| formula | space group | case | theory | remark | E<sub>form</sub> [eV] |
|---|---|---|---|---|---|
| epsilon-indium monoselenide | No. 187 | neutral hydrogen interstitial, 32-atom supercell at -2% equibiaxial strain parallel to (0001), In-rich growth conditions | PBE+D3(BJ) | - | 1.49 |
| theta-Al2O3 | C2/m | neutral O vacancy (site 1 of 3), 30-atom cell, O-rich | MACE-MPA-0 (machine-learned potential) | - | 7.46 |
| Bi1 Ge1 Sb1 Te4 | - | neutral bismuth-on-tellurium antisite defect (next to 3 Bi) in a sheet, 28-atom simulation cell, with respect to the elemental phases | GGA-PBEsol | - | 0.74 |
| Al1 As6 In7 Sb2 | No. 6 | neutral indium vacancy defect (site 1 of 7), 32-atom simulation cell, with respect to the elemental phases | r²SCAN+D3(BJ) | doubtful: it includes the strain energy of another functional's geometry | 3.67 |
| chalcopyrite ZnGeP2 | I-42d | neutral P vacancy, 32-atom cell, from the pure elements | BLYP | doubtful: it includes the strain energy of another functional's geometry | 1.46 |
| ZrTi2SnTe8 | P2/m | neutral Te vacancy (next to 2 Ti and 1 Zr), 24-atom cell, from the pure elements | r²SCAN+rVV10 | doubtful: it includes the strain energy of another functional's geometry | 1.69 |
| CsICl2 | R-3m | neutral Cl interstitial, 32-atom cell, from the pure elements | SevenNet-0 (machine-learned potential) | doubtful: it relaxed to a cell whose proportions differ from the given one's by over 8% | 0.07 |
| Pd1 Pt3 S4 | No. 69 | neutral sulfur vacancy defect, 24-atom simulation cell, with respect to the elemental phases | r²SCAN+rVV10 | doubtful: it includes the strain energy of another functional's geometry | 3.88 |
| C15 ZrMo<sub>2</sub> | - | neutral molybdenum-on-zirconium antisite defect, supercell of 24 atoms, under zirconium-rich conditions | rSCAN | doubtful: it includes the strain energy of another functional's geometry | 1.97 |
| Al4 Ga1 N6 Y1 | No. 8 | neutral nitrogen self-interstitial, 36-atom simulation cell, with respect to the elemental phases | r²SCAN | doubtful: it includes the strain energy of another functional's geometry | 3.19 |
| Cl1 P1 Zr1 | No. 156 | neutral zirconium self-interstitial, biaxially strained by +0.8% in the (0001) plane, supercell of 27 atoms, pure-element chemical potentials | PBE+D3(BJ) | - | -0.66 |
| Mo1 S1 Te1 | No. 8 | neutral hydrogen interstitial, 27-atom simulation cell, with respect to the elemental phases | MACE-MPA-0 (machine-learned potential) | doubtful: it includes the strain energy of another functional's geometry | 0.57 |